Calculated properties

At the PET-OMat-S (machine-learned potential) level, Vac_Mo^× in MoW2N3 in No. 187 (24 atoms per supercell, pure elements as reference) shows a formation energy of -1.22 eV.
At the PBE+D3(BJ) level, ordered BiSbSe0.5S1.5Te in No. 6 shows an energy of mixing from BiSbSe2Te and BiSbS2Te in the R3m structure of 2.303 meV/atom.
At the GGA-PBEsol level, a neutral Sb vacancy in In2Al2As3Sb in R3m (32-atom cell) shows a mean outward shift of the defect site's first shell of neighbours of -0.276 Å and a largest shift of a host atom of 0.521 Å.
At the rSCAN level, Vac_Cl^× in Na3Cl2Br in No. 139 (30 atoms per supercell) shows a net spin moment of the cell of 1 μB and a largest spin moment on one atom of 0.016 μB.